First-principles data

optB88-vdW gives Cd4ZnS5 [I-4m2] a computed band gap of 1.04 eV.
r2SCAN gives L1₂-ordered Pt3Ag (remark: without LO-TO splitting) a maximum zone-center phonon frequency (no LO-TO splitting) of 198 cm⁻¹.
PBEsol gives zinc-blende GeC [F-43m] a bulk modulus B0 of 186 GPa.
r2SCAN predicts that Pb2SbBr [R-3m] has a V/N of 33.9 Å³ per atom.
vdW-DF2 predicts that MnCoNi4 [Pmm2] (under 10 GPa) has an average DOS within approximately ±0.2 eV of the Fermi level of 1.520 states/eV per atom, a DOS spin polarization near EF of -17.37 % and a maximum spin magnetic moment on a single atom of 2.596 μB.
AK13 predicts that Mg3Zn3S2Te4 [P3m1] has a directional harmonic mean hole mass ⟨1/mh*⟩⁻¹ of 0.470 m_0.
PBEsol gives NbW3Si8 [Pmmm] a bulk modulus B0 of 219 GPa.
LDA gives BaLaZn2Si2 [P-3m1] (+2% biaxial strain parallel to (0001)) an average DOS within approximately ±0.2 eV of the Fermi level of 0.619 states/eV per atom.